Calculated properties

Q: What does HSE06+BSE give for beta-strontium cyanamide (space group R-3m)?
A: The lowest direct exciton binding energy is 1.331 eV and the index of refraction n at a wavelength of 589 nm accounting for electron-hole attraction is 1.925.

Experiment gives unstrained BeO (hexagonal, P63mc) a refractive index of 1.719 (293 K). Experiment gives unstrained BeO (wurtzite, P63mc) an exciton binding energy of 175 meV.
Q: What does HSE06+BSE give for beta-beryllium oxide (+4.5% biaxial strain in (110), no Poisson relaxation)?
A: The lowest direct exciton binding energy is 0.623 eV, the first bright exciton energy E_X is 7.549 eV and the index of refraction n at a wavelength of 589 nm accounting for electron-hole attraction is 1.757.

Task: estimate the HSE06+BSE result for SiS2 (space group Pna21).
Answer: lowest direct exciton binding energy 0.539 eV and index of refraction n at a wavelength of 589 nm accounting for electron-hole attraction 2.479

Q: What does HSE06+BSE give for YNbO4 (space group P2/c)?
A: The lowest direct exciton binding energy is 1.081 eV, the first bright exciton energy E_X is 4.775 eV and the index of refraction n at a wavelength of 589 nm accounting for electron-hole attraction is 2.240.

Task: estimate the HSE06+BSE result for ordered Sc₀.₂₅Ga₀.₂₅Al₀.₅N (space group P3m1) (at 1.5 GPa).
Answer: lowest direct exciton binding energy 0.357 eV, first bright exciton energy E_X 3.924 eV and index of refraction n at a wavelength of 589 nm accounting for electron-hole attraction 2.417

Q: What does HSE06+BSE give for YSeI (space group Pmmn) (-3% biaxial strain in the (001) plane)?
A: The lowest direct exciton binding energy is 0.419 eV.

Q: What does HSE06+BSE give for Ba2LaNbO6 (space group R-3) (+0.8% biaxial strain in the (0001) plane) (remark: doubtful)?
A: The lowest direct exciton binding energy is 0.711 eV, the first bright exciton energy E_X is 4.216 eV and the index of refraction n at a wavelength of 589 nm accounting for electron-hole attraction is 2.239.

Task: estimate the HSE06+BSE result for Ca₂LaTaO₆ (calcium lanthanum tantalum oxide) (space group R-3) (-1.6% equibiaxial strain in (0001)) (remark: doubtful).
Answer: lowest direct exciton binding energy 1.075 eV, first bright exciton energy E_X 4.818 eV and index of refraction n at a wavelength of 589 nm accounting for electron-hole attraction 2.150

Task: estimate the HSE06+BSE result for FrIn₂Cl₃ (francium indium chloride) (space group I4/mmm).
Answer: lowest direct exciton binding energy 0.566 eV

Experiment gives unstrained BN (hBN, P63/mmc) an exciton binding energy of 149 meV (single crystal, optical absorption and cathodoluminescence). Experiment gives unstrained BN (zincblende, F-43m) a refractive index of 2.117 (nominally at 540-590 nm).
Q: What does HSE06+BSE give for BN (space group Fmm2) (+5.4% shear strain between [001] and [010])?
A: The lowest direct exciton binding energy is 0.752 eV, the first bright exciton energy E_X is 5.075 eV and the index of refraction n at a wavelength of 589 nm accounting for electron-hole attraction is 2.194.

Experiment gives unstrained S (α, orthorhombic, Fddd) a refractive index of 2.0377 (at 589 nm, orthorhombic).
Q: What does HSE06+BSE give for S (space group P3221) (+3.6% shear strain between [1-100] and [11-20])?
A: The lowest direct exciton binding energy is 0.765 eV, the first bright exciton energy E_X is 2.930 eV and the index of refraction n at a wavelength of 589 nm accounting for electron-hole attraction is 2.615.

Task: estimate the HSE06+BSE result for lanthanum oxytelluride (space group I4/mmm) (remark: doubtful).
Answer: lowest direct exciton binding energy 0.347 eV and first bright exciton energy E_X 2.568 eV

Measurements on unstrained CO2 (cubic) find a refractive index of 1.4 (at 589 nm, solid CO2).
Q: What does HSE06+BSE give for carbon dioxide (space group C2) (-2% equibiaxial strain in (001))?
A: The lowest direct exciton binding energy is 1.730 eV, the first bright exciton energy E_X is 8.470 eV and the index of refraction n at a wavelength of 589 nm accounting for electron-hole attraction is 1.700.

Q: What does HSE06+BSE give for KClF (space group I4/mmm)?
A: The lowest direct exciton binding energy is 3.532 eV and the first bright exciton energy E_X is 3.699 eV.

Task: estimate the HSE06+BSE result for lanthanum tantalate (space group C2/m) (remark: doubtful).
Answer: lowest direct exciton binding energy 0.841 eV, first bright exciton energy E_X 4.855 eV and index of refraction n at a wavelength of 589 nm accounting for electron-hole attraction 2.079

Task: estimate the QSGW+BSE result for elpasolite K₂LiAlH₆ (at 1.5 GPa).
Answer: lowest direct exciton binding energy 0.645 eV and index of refraction n at a wavelength of 589 nm accounting for electron-hole attraction 1.827